DFT results

Ag2 Al7 Ca1 Y2 in R-3m, rhombohedral by r²SCAN (remark: metallic, and in good metals electrons carry most of the heat) => ratio of bulk modulus to shear modulus 1.45, longitudinal sound velocity 6.06 km s⁻¹, vt 3.64 km s⁻¹, Debye-averaged speed of sound 4.02 km s⁻¹, Debye temperature θD 444 K, minimal lattice thermal conductivity (k_min) 1.0 W m-1 K-1
P2 Sb1 Zr5 in I4/mcm, tetragonal by r²SCAN => L* (CIELAB colour) 76, redness (a*) 1, colour coordinate b* 7, CIELAB chroma C* 7
Br4 Rb1 Tl1 Zn1 in P2_1/m, monoclinic by r2SCAN+rVV10 => nearest-neighbour Zn–Br distance 2.38 Å, nearest-neighbour Tl–Br distance 3.32 Å, nearest-neighbour Rb–Br distance 3.34 Å
Ag2CoSn3Se8 in R-3m by HSE => calculated band gap 0.00 eV
In1 Sb1 Zr1 in P4/nmm, tetragonal by r2SCAN+rVV10 => density of states at the Fermi level 0.41 per eV per atom
ordered In0.5Ga0.5AlO3 in C2/c, monoclinic by r²SCAN => absolute value of the nuclear quadrupole coupling constant of gallium 43.0 MHz, highest ν_NQR(Ga) 21.5 MHz, electric field gradient Vzz at Al -1.74 ×10²¹ V/m², EFG asymmetry (Al) 0.64, absolute value of the nuclear quadrupole coupling constant of aluminum 6.15 MHz, highest ν_NQR(Al) 1.73 MHz
C7H8N6O2S in P-1, triclinic by r2SCAN+rVV10 => electric field gradient Vzz at S 16.1 ×10²¹ V/m², EFG asymmetry (S) 0.86, absolute value of the nuclear quadrupole coupling constant of sulfur 27.1 MHz, highest ν_NQR(S) 15.1 MHz
Cr1 O12 V5 in C2, monoclinic by r2SCAN+U => m(Cr) 2.43 μ_B
F1 O4 Rb1 S1 in P-1, triclinic by r²SCAN => Rb 4p electron count per atom (filled states) 6.0, VBM-referenced center of mass of the occupied Rb 4p partial DOS -7.94 eV, S 3p electron count per atom (filled states) 1.3, VBM-referenced center of mass of the occupied S 3p partial DOS -5.68 eV, O 2p electron count per atom (filled states) 4.7, VBM-referenced center of mass of the occupied O 2p partial DOS -2.79 eV
Al2 Mg1 Pt2 in Pmmn, orthorhombic by r²SCAN => partial DOS of Pt 5d states at EF per eV and Pt atom 0.31, partial DOS of Al 3p states at EF per eV and Al atom 0.47
Ir2 Si2 Sr1 in I4/mmm, tetragonal by r²SCAN => DOS at EF with SOC 0.24 per eV per atom
Sc1 Zr7 in Fm-3m, cubic by r²SCAN => unscreened free-carrier plasma energy ħω_p 5.25 eV, position of the lowest plasmon resonance 7.80 eV, plasmonic figure of merit −ε′/ε″ at 633 nm 0.29, fraction of incident sunlight absorbed by an opaque specimen 36 %, luminous transmittance of a 10 nm thick film 26 %, mean imaginary part of the interband dielectric function from 800 to 2500 nm 36
Ga1 Ge1 Ti6 in P-6m2, hexagonal by r²SCAN => elastic shear modulus 33.6 GPa, Young's modulus E 92.8 GPa, Poisson coefficient 0.38, density 5.56 g/cm3, hydrostatic bulk modulus 131 GPa, A^U 6.7
ordered TiGa1.5Al1.5 in Pmmm, orthorhombic by r²SCAN => incompressibility 113 GPa
Bi3As in R3m by r2SCAN+rVV10 => density of states at the Fermi level 0.092 per eV per atom
Hf2Mn in Cmcm by r²SCAN => electric field gradient Vzz at Mn 1.31 ×10²¹ V/m², EFG asymmetry (Mn) 0.72, absolute value of the nuclear quadrupole coupling constant of manganese 10.5 MHz, highest ν_NQR(Mn) 2.89 MHz
Sr3Al4 in Immm by r²SCAN => incompressibility 34 GPa
Co5 Fe2 Si1 in Pbam, orthorhombic by r²SCAN => elastic shear modulus 87.9 GPa, Young's modulus E 230 GPa, Poisson coefficient 0.31, density 8.21 g/cm3, hydrostatic bulk modulus 200 GPa, A^U 2.1
Ca2 P1 Pt2 in C2/c, monoclinic by r²SCAN => DOS at EF with SOC 0.40 per eV per atom, cohesion energy calculated with SO coupling 4.62 eV per atom
CaGa2O4 in Fd-3m by r²SCAN => splitting of the top two valence bands 0.00 eV
In2 Rh3 Sb1 in Cmcm, orthorhombic by r²SCAN => DOS at EF with SOC 0.33 per eV per atom
C14H12Cl6Si2 in P-1, triclinic by r2SCAN with spin–orbit coupling => valence-band spin splitting 0.00 meV, valence-band spin-splitting coefficient α 0.00 eV Å, CB spin splitting 0.00 meV, conduction band spin splitting parameter αc 0.00 eV Å
Ca2 Li3 Np1 S6 in C2/m, monoclinic by r2SCAN shifted to the HSE06 gap => n (λ = 589 nm, E nearly ⊥ bc) 2.49, principal index of refraction at λ = 589 nm with vibration direction 12° from c 2.52, refractive index at 589 nm in a direction 14° from the b axis 2.56
C17H13Cl2NO4 in P-1 by r2SCAN with spin–orbit coupling => r2SCAN band gap with spin-orbit coupling 2.64 eV
Rb3BaAc2O6 in C2/m by r²SCAN => calculated band gap 0.00 eV
Ba3 O7 Sn2 in Cmmm, orthorhombic by HSE => calculated Eg (direct) 3.66 eV, calculated E_gap with SO coupling 3.52 eV, calculated Eg^dir (with SOC) 3.65 eV
Co21Ga2B6 in Fm-3m by r²SCAN => E_f -0.11 eV per atom
Ag2 Ba1 F5 in C2/m, monoclinic by r2SCAN+rVV10 => density of states at the Fermi level 0.21 per eV per atom
Cu4 Zn8 Zr1 in I4/mmm, tetragonal by r²SCAN => V/N 13.7 Å³ per atom
Mg3 Ni1 Rh2 Zn3 in P-62m, hexagonal by r²SCAN => real part of the dielectric function at 633 nm -8.5, optical dielectric constant (imaginary part, 633 nm) 16
Y3Pd3Zn in Cmcm by r²SCAN => ε2 at 0.5 eV excluding the intraband (Drude) term 91, ε2 at 0.75 eV excluding the intraband (Drude) term 59, ε2 at 1 eV excluding the intraband (Drude) term 41, ε2 at 1.25 eV excluding the intraband (Drude) term 28, ε2 at 1.5 eV excluding the intraband (Drude) term 20, ε2 at 2 eV excluding the intraband (Drude) term 12
C6H8CdN10O2 in Fdd2 by HSE => calculated Eg (direct) 5.71 eV, calculated E_gap with SO coupling 5.67 eV